With DFT-r2SCAN, we obtain for trigonal PtTl2F6 (space group P-3m1) (+3% uniaxial strain along [1-100]) a reflectivity R(λ = 589 nm) of 12.22 %, an optical constant n at 589 nm of 2.075, an imaginary refractive index (589 nm) of 0.000 and an optical constant n at 193 nm of 2.365.

With DFT-HSE06, we obtain for trigonal CaTiSeO6 (space group P312) (on the lattice of CaGeSeO6) a calculated min. direct gap of 4.265 eV.

Calculations on monoclinic C10H10O2S2 (space group C2/c) (+0.75% biaxial strain in the (010) plane) with HSE06+D3 (remark: doubtful) yield a direction-averaged hole mass m_h (harmonic mean) of 3.760 mₑ.

With PET-OMat-S (machine-learned potential), we obtain for rhombohedral Lu2GeSe (space group R-3m) a volume of 23.6 Å³ per atom.